Calculated properties

formula  space group  case  method  remark  result
anatase TiO2 with 2 Sc for Ti and 2 interstitial Li in 8 formula units  -  lowest arrangement found, stress-free, space group P-1, the ideal anatase cell's axes a ≤ b, single domain at 0 K and fixed strain  r2SCAN+rVV10 with PBEsol's Born charges and ε∞  this method missed its lab check; functionals give different space groups  lowest principal static permittivity 20.5; middle principal static permittivity 44.1; highest principal static permittivity 141
second transition state in the aqueous cleavage of the Si-H bond of SiH2F-H by water  -  3 further explicit waters, in pure water, associative path; at this point: 2 H transfers  B3LYP-D4/C-PCM  -  Si-H distance (bond to the leaving group) 1.488 Å; magnitude of the imaginary frequency 358 cm-1
SiH₄/monolayer WS₂, freestanding  -  molecular adsorbate, areal density 0.72 nm⁻²  r2SCAN+rVV10  not checked against measurements  adsorption energy (negative if bound) -0.18 eV
gaseous SeF4  -  name: selenium tetrafluoride  ωB97M-V without VV10//ωB97X-D3(BJ)  -  dipole moment 1.91 D
Al vacancy on Al-terminated D513 Cu2Al3(0001)  -  as-cleaved surface cell kept, top atoms shifted to the lowest minimum found  r²SCAN  not checked against measurements; this form of the face wouldn't be stable in equilibrium  effective formation energy (against the bulk, stoichiometric crystal at 300 °C) 1.02 eV
(10-12) twin grain boundary in WC-structured WC  -  -  r²SCAN  not checked against measurements  work of separation 6.79 J/m²
OH-terminated amorphous HfO₂ (6.7 OH nm⁻²)  -  full inhibitor layer of CF3COOH (bound by CF3COOH + OH* → C2O2F3* + H2O), surface cell area 1.19 nm², 4.2 molecules nm⁻²  r2SCAN+rVV10  one patch of a glass that a learned potential made  diameter of the widest opening once the most weakly held molecule is removed 3.4 Å; fraction of the surface covered by the molecules' van der Waals spheres 0.78; diameter of the widest opening 2.4 Å; mean height of the molecules' top atoms above the surface 2.5 Å
the product complex of the gas-phase ligand exchange TiCl4 + Zn(C2H5)2 → Ti(C2H5)Cl3 + Zn(C2H5)Cl  -  singlet  ωB97X-D3(BJ)  -  entropy at 298 K and 1 bar relative to the separated reactants -164.3 J/(mol K); Ti-C distance (additional bond between the two reactants) 2.53 Å; Ti-C Mayer bond order (additional bond between the two reactants) 0.21; Ti-H distance (additional bond between the two reactants) 2.20 Å; Ti-H Mayer bond order (additional bond between the two reactants) 0.15; Cl-Zn distance (additional bond between the two reactants) 2.32 Å
gaseous SnCl2(AsH3)  -  name: (arsine)dichlorotin  binary-encounter-Bethe (BEB) theory on Hartree-Fock orbitals with an ωB97M-V threshold  not checked against measurements  peak total electron-impact ionization cross section 15.4 Å²; electron energy at the peak of the ionization cross section 62 eV
Mo (molybdenum)  Im-3m  free-standing (100) slab, 0.63 nm thick,, 4 atomic planes, ordered array of 10.1 N adatoms per nm² on the upper surface, at 300 K, current flow in the [011] direction  RPBE on rescaled r2SCAN geometries  not checked against measurements; functionals differ widely on its moments  ballistic conductance per width 10.4 G₀/nm; ballistic conductance per cross-sectional area 1.27 ×10¹⁵ S/m²; ratio to the bulk's ballistic conductance per area 1.09; ratio to the bulk's conductivity (at the same constant relaxation time) 0.529; share of the ballistic conductance in the majority spin channel 55 %; ratio to the clean film's ballistic conductance (along the same crystal direction) 1.06
B19 WIr  Pmma  r²SCAN meta-GGA geometry, axes labelled c, a, b from longest to shortest  HSE06 + Boltzmann transport with a constant mean free path  the same calculation in r2SCAN missed its lab check  apparent carrier density from the size of the mean Hall coefficient at 295 K 4.24 ×10²² cm⁻³; Hall mobility at 295 K per nm of mean free path 1.89 cm²/(V s)
cubic Laves phase HfMo₂  -  single-crystalline, specularity parameter p = 0, average over crystal orientations  r2SCAN + a Boltzmann size-effect model  not checked against measurements; its bulk resistivity comes from a calculation that missed its lab check  square-wire resistivity at 295 K (5 nm wide) 35.7 μΩ cm; square-wire resistivity at 295 K (10 nm wide) 23.7 μΩ cm; square-wire resistivity at 295 K (20 nm wide) 17.6 μΩ cm; square-wire resistivity at 295 K (50 nm wide) 14.1 μΩ cm
the reaction AlH2(hfac)* → AlH(hfac)* + H* on Al-terminated θ-CuAl2(001)  -  hfac: hexafluoroacetylacetonate  r2SCAN+rVV10//rev-vdW-DF2  the same calculation in rev-vdW-DF2 missed its lab check  activation barrier from the adsorbed reactant 0.34 eV; energy of the transition state relative to the gas-phase reactant -2.69 eV
interstitial Cl in non-crystalline In-Ga oxide of metal ratio In:Ga = 1:5  -  at a site where it rests at charge -1 as a chloride ion, with Cl bonded to Ga at 2.43 Å, Fermi level at the conduction band minimum, against ½Cl2  HSE06 (relaxed in HSE06)  a learned potential made the glass; not checked against measurements; one site in one model  formation energy (charge -1) -1.45 eV
a free-standing (111) film of 5 cation layers cut from monoclinic (P21/c) Hf0.5Zr0.5O2  -  Hf and Zr in alternate planes, with 4 H2O taken up on each face per 49 Å² cell  r2SCAN on r2SCAN+rVV10 geometries  not checked against measurements  energy relative to the bulk monoclinic (P21/c) phase and free H2O at 0 K -58.9 meV per cation
Ag (silver)  Fm-3m  Hᵢ migration, path: the lowest for long-range travel  PBEsol  a rival form or path lies close; this method missed its lab check  lowest principal value of the saddle's elastic dipole less the ground state's orientation average (positive if it expands the crystal) 0.2 eV; middle principal value of the saddle's elastic dipole less the ground state's orientation average (positive if it expands the crystal) 2.0 eV; highest principal value of the saddle's elastic dipole less the ground state's orientation average (positive if it expands the crystal) 2.0 eV
gas-phase ion-pair formation e⁻ + SbMe2(SMe) → SbMe(SMe)⁺ + CH3⁻ + e⁻  -  -  PBE0-D3(BJ)//ωB97X-D3(BJ)  not checked against measurements  thermochemical threshold energy at 0 K 9.42 eV
reaction SiHCl3(g) → 1/4 Si(s) + 3/4 SiCl4(g) + 1/2 H2(g)  -  -  r2SCAN+rVV10//rev-vdW-DF2  not checked against measurements  electronic reaction energy 0.00 eV; reaction free energy with each gas at 1 bar (200 °C) -0.07 eV; reaction free energy with each gas at 1 bar (300 °C) -0.08 eV; reaction free energy with each gas at 1 bar (400 °C) -0.09 eV
amorphous Si3N4 with 4.3 NH2 and 4.3 NH per nm², carrying the product of Mo(PhEt)2 → Mo(PhEt)* + PhEt  -  reaction Mo(PhEt)* + H2 → Mo(H2)* + PhEt (with further changes of bonds, with the co-reactant's H-H bond parted), 1.16 nm² cell, gas at 10 Pa  transition-state theory on r2SCAN+rVV10  not checked against measurements; its edge-sharing tetrahedra may be unusually reactive; one patch of a glass that a learned potential made; other bonds change too; the precursor's own reaction is doubtful; the slab has a lower form  Arrhenius activation energy of desorption of the gaseous product (250 °C) 0.51 eV; log10 of the prefactor of desorption of the gaseous product in s⁻¹ (250 °C) 17.3; log10 of the rate constant of desorption of the gaseous product in s⁻¹ (250 °C) 12.4
surface of amorphous InGaZnO₄, initially clean, on which O atoms at an areal density of 1.7 nm⁻² have each been replaced with 2 Br  -  surface unit cell of 1.16 nm²  r2SCAN+rVV10  one patch of a glass that a learned potential made  mean Bader charge before the modification (surface Ga bonded to 1 Br of the added atoms) 1.90 e; mean Bader charge after the modification (surface Ga bonded to 1 Br of the added atoms) 1.78 e; mean length of the intact back bonds to O before the modification (surface Ga bonded to 1 Br of the added atoms) 1.882 Å; mean length of the intact back bonds to O after the modification (surface Ga bonded to 1 Br of the added atoms) 1.855 Å
crystalline InGaZnO₄ (R3m) at a substitutional Ce doping level of 3.1×10²¹/cm³ (Ga-site fraction 25%)  -  crystal with separate Ga and Zn layers, neutral dopants in a periodic supercell, undoped r2SCAN lattice parameters, without SOC  HSE06 on r2SCAN geometries  not checked against measurements  shift of the valence band edge on doping (aligned at the host's cores) 0.002 eV; spectral weight kept by the valence band edge 86 %; share of the valence band edge on Ce 0.6 %; spin splitting of the valence band edge (minority minus majority) 0.007 eV
LaCuSb₂  P4/nmm  r2SCAN-optimized geometry  LAK + Boltzmann transport with a constant relaxation time  the same calculation in r2SCAN missed its lab check on Hall coefficients for a constant mean free path; without dispersion, so weakly bound layers or chains may lie too far apart; the mean Hall coefficient's sign depends on the scattering that is assumed; so anisotropic that a polycrystal's value can lie far from the mean  ordinary weak-field Hall coefficient at 295 K (negative if electron-like) (field along a) -3.22 ×10⁻¹⁰ m³/C; ordinary weak-field Hall coefficient at 295 K (negative if electron-like) (field along c) 1.23 ×10⁻¹⁰ m³/C; ordinary weak-field Hall coefficient at 295 K (negative if electron-like) (averaged over directions) -1.74 ×10⁻¹⁰ m³/C
gaseous WCl4  -  -  ωB97M-V//PBE0-D3(BJ)  -  ground-state spin multiplicity 3
MgO  Fm-3m  Hf on Mg's site, charge +2, no free-carrier scattering, 1e20 defects/cm³  HSE06 (partly with r2SCAN force constants) + T-matrix and Boltzmann transport  the same calculation in r2SCAN missed its lab check on dopants that give free carriers  lattice thermal conductivity at 300 K (with only the defect's mass change) 42.5 W/(m K)
bare (0001) surface of α-Al₂O₃  -  reaction SiMe2(NMe2)2 → SiMe2(NMe2)* + NMe2* (dissociative adsorption), surface cell area 1.37 nm²  HSE06-D3(BJ)//r2SCAN+rVV10  not checked against measurements  adsorption energy before reaction (negative if bound) -2.74 eV; reaction energy (from the separated reactants to the product) -2.81 eV; reaction energy (from the separated reactants to the product, at the best site found) -3.28 eV
polar o-ZrO₂ with 3.12% of the cations replaced by Mg and 1.56% of the O sites left vacant as compensation  -  film orientation (001), biaxial strain +1%, alloy model: one Zr₃₁MgO₆₃ SQS, domain state: single, tensor axes: 1 = long axis, 3 = P direction from the fluorite reference  r2SCAN+rVV10  not checked against measurements  elastic constant C44 79 GPa; elastic constant C55 72 GPa; elastic constant C66 105 GPa
the reaction SiF3N(CH3)2* → N(CH3)2* + SiF3* on Si-terminated NbSi2(10-12)  -  -  optB88-vdW//rev-vdW-DF2  the same calculation in rev-vdW-DF2 missed its lab check; DFT didn't follow the whole path  activation barrier from the adsorbed reactant 0.61 eV; energy of the transition state relative to the gas-phase reactant -0.04 eV
an isolated pair of neutral Cd and W atoms  -  lowest electronic state found, relative to the separate atoms  scalar-relativistic LDA  not checked against measurements  interaction energy (0.9 Å apart) 418.8 eV; interaction energy (1 Å apart) 259.2 eV
m-phase HfO₂ (P21/c) with a cerium content of 3.12% of all cations  -  relaxed lattice parameters and positions (zero stress), one Hf₃₁CeO₆₄ SQS, no configurational averaging  r2SCAN+rVV10  -  density 10.070 g/cm³; effective polar phonon frequency 342 cm-1
interstitial Mo in amorphous Si₂N₂O  -  net charge +2, Fermi energy at midgap, cell average over ground-state sites  r2SCAN+rVV10 on r2SCAN geometries  not checked against measurements; a learned potential made the glass; the guest binds to a flaw of the glass in some cells  solution energy (against bulk Mo) 4.12 eV; solution energy (against a free Mo atom) -1.86 eV
reaction Zn(hfac)* → Zn* + hfac* on Ru(0001)  -  hfac: hexafluoroacetylacetonate  RPBE//rev-vdW-DF2  this method puts whole depositions too far uphill  reaction energy (each species adsorbed separately) -0.15 eV
(101)-oriented α-cristobalite SiO₂ with a single-silanol surface concentration of 4.9 × 10¹⁴ cm⁻²  -  O atom (in Cl3H3HfO4Ta; bonded to Ta and Hf; accepting an H bond from O) of the adsorbed product of the step Ta-O-H* + HfCl4 → Ta-O-HfCl3* + HCl (earlier: TaCl5 binds at O-H and loses Cl as HCl, then H2O replaces the grafted group's Cl with OH, releasing HCl (four times)), coverage = 0.61/nm2  HSE06 ΔSCF on r2SCAN+rVV10 geometries  its lab check passed, but had no case like this; the product may have lower forms  core-level O 1s binding energy (from the vacuum level of the adsorbate-free surface, calibrated to one measured line) 536.45 eV; core-level O 1s binding-energy shift (relative to the substrate's own line) -1.50 eV